DFT-r2SCAN predicts that Nb₂CoCaN₄ (space group Cmcm) has a quadrupole coupling size (Co) of 44.3 MHz, a highest NQR line (Co) of 9.39 MHz, a field gradient Vzz (Nb) of -3.12 ×10²¹ V/m², a field gradient's asymmetry (Nb) of 0.76, a quadrupole coupling size (Nb) of 24.1 MHz and a highest NQR line (Nb) of 3.83 MHz.

DFT-r2SCAN predicts that SnCuTi₂ (space group P4/mmm) has an interband ε2 (3 eV) of 12 and an interband ε2 (5 eV) of 12.